[r²SCAN] O vacancy near the monoclinic-HfO₂(001)/amorphous-SiO₂ interface, 6.0 Å into the amorphous SiO2 from interface 1, total charge 0, reaction: Si-Si + a free H atom → Si• + H-Si, or a bridge of H (remark: one path at one site in one model; not checked against measurements): barrier for the forward reaction = 0.04 eV, reverse energy barrier = 0.75 eV, ΔE_rxn = -0.71 eV
[r²SCAN] amorphous InGaZnO₄, H atom (of a hydroxyl; nearest O at 0.982 and 1.81 Å; its O has Ga at 1.91 Å (which has 5 O), In at 2.27 Å (6 O), In at 2.57 Å (6 O)) at interstitial H (charge +1; as a hydroxyl; nearest metals Ga at 2.4 Å, In at 2.5 Å, In at 2.7 Å, In at 2.9 Å and In at 3.0 Å) (remark: such values missed their lab check, which had only other elements; a learned potential made the glass): NQCC C_Q for ²H = 0.241 MHz, η (EFG) = 0.08
[r2SCAN-D4/SMD//B3LYP-D4] the aqueous cleavage of the Si-N bond of Si(OH)3-NHSi(OH)3 (a cluster model of silicon nitride) by water, 3 further explicit waters, in pure water, associative path (remark: this method missed its lab check): relative free energy of the product complex (PC) at 25 °C, with the sum of the isolated reactants set to zero = -38.3 kJ/mol
[r²SCAN] non-crystalline In–Ga–Zn oxide with [In]:[Ga]:[Zn] = 2:2:1, H atom (neighbours In at 1.87 Å (which has 5 O), In at 2.03 Å (5 O); nearest O at 2.55 and 2.76 Å) at interstitial H (charge -1; as H on metal; nearest metals In at 1.9 Å, In at 2.0 Å, In at 2.8 Å, In at 3.1 Å and In at 3.4 Å) (remark: such values missed their lab check, which had only other elements; a learned potential made the glass; usually not the lowest form at this charge): NQCC C_Q for ²H = 0.057 MHz, η (EFG) = 0.11
[PBE0-D3(BJ)] gas-phase reaction LaBr3 + H2O → LaBr2(OH) + HBr (remark: not checked against measurements): molar enthalpy of reaction, Δ_rH_m, at 298 K = 47.3 kJ/mol, ΔS_rxn at 298 K and 1 bar = 15 J/(mol K)
[B2GP-PLYP-D3(BJ)//ωB97X-D3(BJ)] gas-phase dissociative ionization e⁻ + ZnMeF → ZnMe + F⁺ + 2 e⁻ (remark: not checked against measurements): 0 K thermochemical threshold energy = 22.86 eV
[HSE] Au₃Y in No. 59, DFT-r2SCAN optimised structure, a0 < c0 < b0: ρλ along the a axis at constant λ = 15.3 ×10⁻¹⁶ Ω m², ρλ along the b axis at constant λ = 13.5 ×10⁻¹⁶ Ω m², product of bulk resistivity and electron mean free path for current along c, with constant mean free path = 20.2 ×10⁻¹⁶ Ω m², resistivity scaling figure of merit ρλ (constant-λ approximation, from orientation-averaged σ) = 15.9 ×10⁻¹⁶ Ω m²
[r²SCAN] N_O in amorphous In-Ga-Zn-O (In:Ga:Zn = 3:1:1), charge 0, with N bonded to Zn at 1.99 Å, Zn at 2.00 Å, In at 2.14 Å, In at 2.29 Å (remark: a learned potential made the glass): q_Bader of that N = -1.24 e